DFT results

HSE06 ΔSCF on r2SCAN+rVV10 geometries predicts that a Hf atom (in C8H12HfNO2; bonded to N, 2 O and 5 C, and to O of the surface) of the adsorbed product of the step O-Hf(C5H5)(NMe2)2* + HCOOH → O-Hf(C5H5)(NMe2)(O2CH)* + HNMe2 (earlier: HfCp(NMe2)3 binds at O-H and loses NMe2 as HNMe2) on hydroxylated α-cristobalite SiO₂(101) (single silanols, 4.9 OH/nm²) (coverage 0.61 × 10¹⁴ cm⁻²) (remark: its lab check passed, but had no case like this; its calibration, in a metal, may not carry over; the product may have lower forms; less sure for a transition metal in a compound) has a Hf 4f7/2 core ionization energy (relative to the vacuum level of the surface with no adsorbate, calibrated using one experimental peak) of 21.62 eV.
r²SCAN predicts that the C–O complex (Cᵢ–Oᵢ) in diamond cubic Si (charge +1, Cs symmetry, local vibrational mode: the 4th highest of 4) has a kinetic energy distribution (KED) fraction for one silicon atom 1.77 Å from the defect's oxygen of 0.44, a fractional contribution of the defect's oxygen atom to the kinetic energy of the mode of 0.20, a kinetic energy distribution (KED) fraction for one silicon atom 1.79 Å from the defect's carbon of 0.12, a kinetic energy distribution (KED) fraction for one silicon atom 1.76 Å from the defect's oxygen of 0.09 and an angle between ⟨111⟩ and the displacement of the defect O atom of 19 °.
transition-state theory on r2SCAN+rVV10 gives a single Ru adatom on one layer of pseudomorphic Ta on W(110) (remark: not checked against measurements; the added element's arrangement is assumed) a hopping rate per path in the easiest direction at 25 °C of 1.2 s⁻¹, a hopping rate per path in the easiest direction at 100 °C of 330 s⁻¹, a hopping rate per path in the easiest direction at 250 °C of 210000 s⁻¹ and a hopping rate per path in the easiest direction at 400 °C of 7.3e+06 s⁻¹.
ωB97M(2)//PBE0-D3(BJ) gives the gas-phase reaction Ge(NEt2)4 + NH3 → Ge(NH2)(NEt2)3 + HNEt2 (remark: not checked against measurements; the barrier from the reactants' complex may be much higher) an enthalpy of activation at 298 K (one step, relative to separated reactants) of 145.2 kJ mol⁻¹.
HSE06 on r2SCAN geometries predicts that an O atom (bonded to 2 Ga and 1 Zn; to 2 Ga and 2 Zn without the defect; 3.19 Å from the defect) at interstitial H (charge -1; as a hydroxyl; nearest metals Ga at 2.5 Å, Ga at 2.5 Å, Zn at 2.5 Å, Zn at 2.6 Å and Zn at 2.8 Å) in a-Ga-Zn-O (cation ratio Ga:Zn = 1:1) (remark: such values missed their lab check; a learned potential made the glass; metals trap two of the electrons, and in HSE06 such forms are almost never as stable as charge +1) has a ¹⁷O NMR quadrupolar coupling parameter C_Q of 4.76 MHz.
ωB97M-V//ωB97X-D3(BJ) predicts that the gas-phase electron-impact dissociative ionization MoO₂Cl₂(OH₂) + e⁻ → H₂O⁺ + MoO₂Cl₂ + 2e⁻ (remark: not checked against measurements) has a thermochemical threshold at 0 K of 12.83 eV.
PBE0-D3(BJ) on r2SCAN+rVV10 geometries gives the reaction Si-N + NH3 → Si-NH2 + H-N of one molecule with one Si-N bond in a-SiN:H with 20 at.% H (Si₄₄N₆₂H₂₆ model) (attack at the Si of one SiN4 unit, 1.75 Å bond taken as typical, leaving N shared by 3 Si at 116° and 125° to this bond) (remark: the glass is a bond-switching model) a theoretical electronic gap of the cell at k = 0 before the gas molecule enters of 6.19 eV and a theoretical cell bandgap at the Γ point with the molecule adjacent, prior to reaction of 6.20 eV.
rev-vdW-DF2 gives niobium iodide (Nb₃I₈) [R3̄m] (remark: not checked against measurements; open d shells are described poorly without a U) a harmonic-phonon reaction enthalpy for formation from solid Nb and I2 gas (298 K, 1 bar) of -0.819 eV atom⁻¹.